Simulation summary

compound & symmetry & functional & bulk modulus K [GPa] \\
\hline
ZrGeTe3Se & Cmc21, no. 36 & r²SCAN+rVV10 & 27 \\
In4AlS6 & Cc & r²SCAN+rVV10 & 35 \\
SeS2 & C2, no. 5 & r²SCAN+rVV10 & 18 \\
LaPt4Zn6 & P-6m2, no. 187 & r²SCAN & 134 \\
CaGe & Cmcm & r²SCAN & 51 \\
Sc2Ni2Ga & C2/c, no. 15 & r²SCAN & 117 \\
Pt3Au5 & Cmmm, no. 65 & r²SCAN & 193 \\
LaNiSn & Pnma & r²SCAN & 70 \\
CaLa2CBi & P4/mmm & r²SCAN+rVV10 & 62 \\
CoNiP2 & Pmc21 & r²SCAN & 169 \\
LaYAg2Sb4 & P4mm, no. 99 & r²SCAN+rVV10 & 71 \\
CaSnSe3 & R-3, no. 148 & r²SCAN+rVV10 & 53 \\
VCr2Si6 & C222, no. 21 & r²SCAN & 203 \\
PtAlTe4 & C2/m, no. 12 & r²SCAN+rVV10 & 50 \\
NdCdTl & P63/mmc, no. 194 & r²SCAN & 59 \\
MoMnSi & P-62m, no. 189 & r²SCAN & 185 \\